Simulation summary

* wurtzite GaN [P63mc], Pt on Ga's site, charge 0, spin 3/2, about C3v symmetry, nucleus: Ga with 4 N at 1.94 to 1.95 Å, 6.38 Å from the atom with the most spin, mean of 6 alike: HSE (remark: the isotropic part lacks core polarization) ⁶⁹Ga principal hyperfine coupling constant (smallest in magnitude) 1.13 MHz, ⁶⁹Ga principal hyperfine coupling constant (second largest in magnitude) 1.19 MHz, gallium-69 hyperfine parameter along the principal axis of strongest coupling 1.79 MHz